{"formula": "trigonal CoNiAl3", "sg": "P3m1, trigonal", "xc": "PET-OMat-S (machine-learned potential)", "formation energy referenced to the P-3m1 phases of Co2Al3 and Ni2Al3 [meV/atom]": -5.212}
{"formula": "CoNi5Al9", "sg": "R3", "xc": "rMS-RPBEl", "remark": "doubtful: it includes the strain energy of another functional's geometry", "formation energy referenced to the P-3m1 phases of Co2Al3 and Ni2Al3 [meV/atom]": -5.043}
{"formula": "Co4Ni2Al9", "sg": "R3", "xc": "rMS-RPBEl", "remark": "doubtful: it includes the strain energy of another functional's geometry", "formation energy referenced to the P-3m1 phases of Co2Al3 and Ni2Al3 [meV/atom]": -1.820}